According to r2SCAN+rVV10, HfCl4 adsorbed on a full inhibitor layer of pinacolborane (bound by HBpin + H* → BC6H12O2* + H2; 3.3 per nm²), less one molecule per cell, on amorphous HfO2 with 6.7 OH/nm² (surface cell area 1.19 nm²) (remark: not checked against measurements; it binds more strongly between the inhibitors; one patch of a glass that a learned potential made) has an energy change on adsorption of the intact molecule (negative if bound) of -0.59 eV.

According to ωB97M-V//r2SCAN+rVV10, MoO2Cl2 adsorbed on a full inhibitor layer of (dimethylamino)dimethyl(octyl)silane (bound by SiMe2(nOct)(NMe2) + H* → SiC10H23* + C2H7N; 2.8 per nm²), less one molecule per cell, on amorphous SiO2 with 4.1 OH/nm² (surface cell area 1.45 nm²) (remark: not checked against measurements; one patch of a glass that a learned potential made; the reference layer relaxed to a lower form; the slab has a lower form) has an energy change on adsorption of the intact molecule (negative if bound) of -0.68 eV.

At the rev-vdW-DF2//r2SCAN+rVV10 level, tris(methylcyclopentadienyl)yttrium adsorbed on a full inhibitor layer of (dimethylamino)trimethylsilane (bound by SiMe3(NMe2) → SiC5H14N* + ½ H2; 2.0 per nm²) on clean (110) surface of tungsten (surface cell area 1.48 nm²) (remark: not checked against measurements) shows an energy change on adsorption of the intact molecule (negative if bound) of -0.67 eV.